DFT results

Crystal & Symmetry & System & Method & Remark & Result \\
\hline
zinc silicon nitride (ZnSiN$_2$) & R3m, no. 160 & at 2.5 GPa & DFT-HSE06 & - & theoretical E$_g$ (direct) 2.104 eV \\
Ti3AuRh2 & P4/mmm & - & PET-OMat-S (machine-learned potential) & - & B$_0$ 159 GPa \\
NiAuSn$_4$ & P4/mmm, no. 123 & - & DFT-HSE06 & without LO-TO splitting & maximum zone-center phonon frequency (no LO-TO splitting) 163 cm^-1 \\
TiZr$_5$ & C2/m, no. 12 & - & DFT-HSE06 & - & theoretical electronic band gap 0.00 eV \\